Calculated properties

1. isolated neutral Re–Os atom pair, ΔE = E_pair − ΣE_atom, lowest electronic state identified: scalar-relativistic CCSD(T) (remark: not checked against measurements; lacks spin-orbit coupling, which matters here) pair potential V(r) at r = 1.1 Å 172.7 eV, pair potential V(r) at r = 1.2 Å 103.6 eV, pair potential V(r) at r = 1.3 Å 60.97 eV, pair potential V(r) at r = 1.4 Å 34.66 eV, pair potential V(r) at r = 1.5 Å 18.55 eV, pair potential V(r) at r = 1.6 Å 8.810 eV
2. hexagonal Si2 Ti1 (P6222, hexagonal), C40 structure, uniaxial tension along [10-10], all other stress components relaxed: r2SCAN frequency of the softest non-translational phonon mode in a small supercell under 12.5% tensile strain (negative values denote imaginary modes) 2.12 THz
3. amorphous phase of In-Ga-Zn-O with 5:1:3 cation stoichiometry, O atom (bonded to 4 In; 2.91 Å from the defect) at interstitial H (charge +1; as a hydroxyl; nearest metals Ga at 2.5 Å, In at 2.6 Å, In at 2.6 Å, In at 2.9 Å and In at 3.1 Å): r2SCAN (remark: such values missed their lab check; a learned potential made the glass; the sign means little, as η is near 1) ¹⁷O C_Q 3.87 MHz, asymmetry parameter η of the electric field gradient tensor 0.95
4. monolayer WS2 with an adsorbed Re_4 cluster: r²SCAN+rVV10 (remark: this method missed its lab check; reactions weren't searched for, so a lower one may exist) relative energy of the surface-bond-cleaving geometry versus the lowest-lying intact geometry -0.63 eV